Computed values

Task: estimate the BEEF-vdW on rescaled rev-vdW-DF2 geometries result for subsurface interstitial O under the Cu(100) surface (the most weakly bound atom of an adsorbed layer of 5.1 O atoms/nm² (3 per cell), with the others left on the surface, most stable site 2.15 to 4.3 Å deep) (remark: the same calculation in rev-vdW-DF2 missed its lab check on pure metals).
Answer: energy relative to O on the surface 1.62 eV